Calculated properties

tetragonal ruthenium oxide (RuO2) in P4_2/mnm, rutile type, shear system (010)[001], other stress components held at zero; r²SCAN; small-strain shear modulus: 123 GPa